Computed values

| Crystal | Symmetry | Functional | Remark | Formation energy [eV/atom] |
|---|---|---|---|---|
| Zn2PCl | P3m1 | r2SCAN meta-GGA | - | -0.57 |
| AlB2N2P | No. 8 | r²SCAN+D3(BJ) | doubtful | -0.57 |